[r²SCAN+U] MnOF (C2/m, no. 12), calculated at 300 K: frequency below which heat is carried in 100 nm grains (50%) = 133 cm-1, frequency below which heat is carried in 100 nm grains (90%) = 324 cm-1
[DFT (r2SCAN)] Li2PdO2 (Immm), at 300 K: frequency below which heat is carried in 100 nm grains (50%) = 126 cm-1, frequency below which heat is carried in 100 nm grains (90%) = 262 cm-1
[r²SCAN+U] La2NiSnO6 (P21/c), at 600 K: frequency below which heat is carried in 100 nm grains (50%) = 60 cm-1, frequency below which heat is carried in 100 nm grains (90%) = 222 cm-1
[DFT (r2SCAN)] NaLi2PO4 (Pnma, no. 62), calculated at 300 K: frequency below which heat is carried in 100 nm grains (50%) = 94 cm-1, frequency below which heat is carried in 100 nm grains (90%) = 268 cm-1
[r²SCAN+U] Mg2MnF6 (P-31m, no. 162), calculated at 600 K: frequency below which heat is carried in 100 nm grains (50%) = 100 cm-1, frequency below which heat is carried in 100 nm grains (90%) = 276 cm-1
[DFT (r2SCAN)] Ta2Co2AlSb (I-42d), at 600 K: frequency below which heat is carried in 100 nm grains (50%) = 81 cm-1, frequency below which heat is carried in 100 nm grains (90%) = 168 cm-1
[r²SCAN+rVV10] MnCr2Se6 (C2/m), at 300 K: frequency below which heat is carried in 100 nm grains (50%) = 58 cm-1, frequency below which heat is carried in 100 nm grains (90%) = 106 cm-1
[DFT (r2SCAN)] BaLa2WO7 (P2_1/c, no. 14), calculated at 300 K: frequency below which heat is carried in 100 nm grains (50%) = 48 cm-1, frequency below which heat is carried in 100 nm grains (90%) = 160 cm-1
[DFT (r2SCAN)] Ca3Cu2O4Cl2 (I4/mmm, no. 139), calculated at 300 K: frequency below which heat is carried in 100 nm grains (50%) = 121 cm-1, frequency below which heat is carried in 100 nm grains (90%) = 408 cm-1
[DFT (r2SCAN)] NaZnHP2O7 (P-1, no. 2), calculated at 300 K: frequency below which heat is carried in 100 nm grains (50%) = 61 cm-1, frequency below which heat is carried in 100 nm grains (90%) = 289 cm-1
[DFT (r2SCAN)] BaSm2O4 (Pnma, no. 62), calculated at 600 K: frequency below which heat is carried in 100 nm grains (50%) = 63 cm-1, frequency below which heat is carried in 100 nm grains (90%) = 143 cm-1
[DFT (r2SCAN)] Sr2EuRuO6 (P2_1/c, no. 14), calculated at 600 K: frequency below which heat is carried in 100 nm grains (50%) = 63 cm-1, frequency below which heat is carried in 100 nm grains (90%) = 178 cm-1